Calculated properties

| formula | symmetry | system | functional | remark | result | measured |
|---|---|---|---|---|---|---|
| CdK2O2 | No. 60 | - | r2SCAN | - | K/G 2.56; longitudinal sound velocity 4.28 km/s; transverse elastic wave velocity vt 2.17 km/s; average sound velocity 2.43 km/s; Debye temperature (ΘD) 271 K; κ_min 0.67 W m-1 K-1 | - |
| BiPd4Se | No. 74 | - | r2SCAN | - | unscreened Drude plasma frequency ħω_p 3.68 eV; minimum unscreened ħω_p over polarizations 2.91 eV; first (lowest) plasmon energy 15.31 eV; −ε′/ε″ (633 nm) 0.19; fraction of incident sunlight absorbed by an opaque specimen 41 %; VLT (10 nm film) 27 % | - |
| NaGdS2O8 | No. 11 | - | r2SCAN | - | Gd 5d orbital occupancy per atom 1.1; centre of gravity of the occupied Gd 5d states with respect to the top of the valence band -4.06 eV; Gd 4f orbital occupancy per atom 7.1; centre of gravity of the occupied Gd 4f states with respect to the top of the valence band -2.72 eV; S 3p orbital occupancy per atom 1.2; centre of gravity of the occupied S 3p states with respect to the top of the valence band -6.24 eV | - |
| CaGeO3 (calcium metagermanate) | No. 15 | - | r2SCAN | - | ΔE(VB1–VB2) 0.19 eV | - |
| GaPd8Sb2 | No. 71 | - | r2SCAN | - | Pd 4d orbital occupancy per atom 9.4; normalized first moment of the occupied Pd 4d projected density of states about EF -3.10 eV; Ga 4s orbital occupancy per atom 1.2; normalized first moment of the occupied Ga 4s projected density of states about EF -7.02 eV; Ga 4p orbital occupancy per atom 2.1; normalized first moment of the occupied Ga 4p projected density of states about EF -3.86 eV | - |
| Al2CrMoB2 | No. 38 | - | r2SCAN | metallic, and in good metals electrons carry most of the heat | K/G 1.40; longitudinal sound velocity 8.57 km/s; transverse elastic wave velocity vt 5.18 km/s; average sound velocity 5.73 km/s; Debye temperature (ΘD) 769 K; κ_min 2.1 W m-1 K-1 | - |
| C16H14Cl2O3 | No. 4 | - | r2SCAN+rVV10 shifted to the HSE06 gap | - | energy at which direct absorption first reaches 1 per micrometre 3.33 eV; calculated absorption edge offset above Eg 0.00 eV; energy at which direct absorption first reaches 10 per micrometre 3.38 eV; 589 nm absorption coefficient due to k-conserving transitions 0.00 per μm; ideal solar cell efficiency for a 0.5 μm thick absorber with direct absorption only 2.1 % | - |
| C12H24Ba2Cl2N4NiO18 | P-1 | - | r2SCAN+U+rVV10 | - | in-plane electron effective mass 49 m₀; m*_DOS (electrons) 11 m₀; Nc at 300 K 8.9e+20 per cm³; spacing of the two lowest conduction bands in the spin channel of the CBM 0.04 eV; energy separation to the opposite-spin conduction band minimum 0.02 eV; hole effective mass 19 m₀ | - |
| Zr4GeC2Sb | No. 187 | Mössbauer hyperfine parameters of 121Sb | r2SCAN | - | Sb IS vs. InSb 0.23 mm/s; eQV_zz(Sb) 9.97 mm/s; Vzz at the Sb nucleus -22.7 ×10²¹ V/m²; EFG asymmetry (Sb) 0.00 | - |
| Pd9Mn2Nb | No. 123 | - | r2SCAN | - | average Bader volume of Nb 12.5 Å3; average Bader volume of Mn 11.1 Å3; average Bader volume of Pd 16.2 Å3 | - |
| Ca3Cu2NiP4O16 | No. 4 | - | r2SCAN+U | - | average Bader charge of Ca 1.68 e; average Bader charge of Cu 1.29 e; average Bader charge of Ni 1.39 e; average Bader charge of P 3.87 e; average Bader charge of O -1.53 e | - |
| BiBaTe2F | No. 129 | - | r2SCAN+rVV10 shifted to the HSE06 gap | - | refractive index perpendicular to the c axis at 589 nm 1.68; refractive index at 589 nm for light polarized along c 3.09 | - |
| Ba3Si2N4 | No. 74 | - | r2SCAN | - | interband ε2 at 3 eV 2.9; interband ε2 at 5 eV 3.6 | - |
| Ce5SrP6 | No. 12 | - | r2SCAN+rVV10 | - | ρλ along the worst axis 72.1 ×10⁻¹⁶ Ω m²; spin polarisation of the current -27 % | - |
| tavorite-type lithium iron sulfate fluoride | - | - | r2SCAN+U | - | shear modulus G 26.4 GPa; elastic modulus (E) 69.2 GPa; transverse contraction ratio 0.31; D_calc 3.23 g/cm³; B 57.6 GPa; AU 1.1 | density = 3.23 g/cm³ (triclinic) |
| Sr9Cr5O18 | Cmc21 | - | r2SCAN+U shifted to the HSE06 gap | - | calculated absorption edge offset above Eg 0.15 eV; energy at which direct absorption first reaches 10 per micrometre 2.92 eV; 589 nm absorption coefficient due to k-conserving transitions 0.00 per μm; ideal solar cell efficiency for a 0.5 μm thick absorber with direct absorption only 10.3 % | - |
| AcNaS2 | No. 141 | - | r2SCAN+rVV10 | - | shortest Ac–S bond length 2.98 angstrom; shortest Na–S bond length 2.98 angstrom | - |
| Os6Eu4O19 | No. 197 | - | r2SCAN | - | 5d-projected local density of states at the Fermi level per eV per europium atom 0.055; 4f-projected local density of states at the Fermi level per eV per europium atom 3.58; 5d-projected local density of states at the Fermi level per eV per osmium atom 0.46; 2p-projected local density of states at the Fermi level per eV per oxygen atom 0.13 | - |
| CaGeF4 | Amm2 | - | r2SCAN | - | K/G 2.38; longitudinal sound velocity 5.29 km/s; transverse elastic wave velocity vt 2.75 km/s; average sound velocity 3.07 km/s; Debye temperature (ΘD) 379 K; κ_min 1.0 W m-1 K-1 | - |
| Mn5Ga3Ge2 | Cmcm | - | r2SCAN | - | elastic stiffness constant C11 145 GPa; elastic stiffness constant C12 18.4 GPa; elastic stiffness constant C13 53.2 GPa; elastic stiffness constant C22 125 GPa; elastic stiffness constant C23 22.5 GPa; elastic stiffness constant C33 110 GPa | - |
| SnAg2Sr2 | No. 15 | - | r2SCAN | - | interband ε2 at 3 eV 7.0; interband ε2 at 5 eV 4.0 | - |
| Ir3Fe | No. 12 | - | r2SCAN | - | average Bader volume of Fe 9.5 Å3; average Bader volume of Ir 15.2 Å3 | - |
| CaCu8As4 | I4/m | - | r2SCAN | - | Drude plasma frequency 3.33 eV; root mean square (RMS) electron velocity on the Fermi surface 4.59 ×10⁵ m/s; interconnect figure of merit ρλ 21.8 ×10⁻¹⁶ Ω m²; plasma frequency along the direction where it is lowest 2.47 eV; largest principal plasma frequency 4.58 eV; best-axis ρλ 12.1 ×10⁻¹⁶ Ω m² | - |
| Co2V2O7 (cobalt(II) pyrovanadate) | No. 14 | - | r2SCAN+U shifted to the HSE06 gap | - | energy at which direct absorption first reaches 1 per micrometre 3.48 eV; calculated absorption edge offset above Eg 0.04 eV; energy at which direct absorption first reaches 10 per micrometre 3.67 eV; 589 nm absorption coefficient due to k-conserving transitions 0.00 per μm; ideal solar cell efficiency for a 0.5 μm thick absorber with direct absorption only 1.4 % | - |
| Rh3Y4 | No. 220 | - | r2SCAN | - | cell volume per atom 22.5 Å3/atom | - |
| SrNa6Cl8 | No. 225 | - | r2SCAN+rVV10 | - | electron effective mass 0.42 m₀ | - |
| AuLaBaTe3 | No. 63 | - | HSE06 | - | calculated direct gap Eg^dir 1.69 eV; bandgap calculated with spin–orbit coupling (SOC) 1.17 eV; calculated lowest direct bandgap including spin-orbit interaction 1.48 eV | - |
| TiFrBr3 | No. 12 | - | r2SCAN+U+rVV10 | - | effective mass mn* for electrons 2° away from the c axis 14 m₀; effective mass of electrons at an angle of 2° to the normal of the (100) plane 37 m₀ | - |
| In2ScRbBr6 | No. 148 | - | r2SCAN+rVV10 | - | m*_DOS (electrons) 6.7 m₀; Nc at 300 K 4.4e+20 per cm³; CB1–CB2 separation 0.00 eV; hole effective mass 3.0 m₀; density-of-states mass md* for holes 3.4 m₀; effective density of states at the valence band edge at 300 K 1.5e+20 per cm³ | - |
| Rb2TaPd3S6 | Fmmm | - | r2SCAN | - | enthalpy of formation -0.98 eV per atom | - |
| CaLaCo4Si2 | P-6m2 | - | r2SCAN | - | elastic stiffness constant C11 232 GPa; elastic stiffness constant C12 92.2 GPa; elastic stiffness constant C13 24.2 GPa; elastic stiffness constant C33 138 GPa; elastic stiffness constant C44 13.7 GPa | - |
| TaMnO4 | No. 2 | - | HSE06 | - | calculated direct gap Eg^dir 2.75 eV; bandgap calculated with spin–orbit coupling (SOC) 2.75 eV | - |